First-principles data

TaWMo2As4 (space group Pmm2), on the lattice of TaWMo2P4; r2SCAN; density of electronic states g(E) within roughly 0.4 eV on either side of the Fermi level: 0.417 states/eV per atom
tetragonal ZrCo₂Si₂ (space group I4/mmm); PBEsol; density of electronic states g(E) within roughly 0.2 eV on either side of the Fermi level: 0.516 states/eV per atom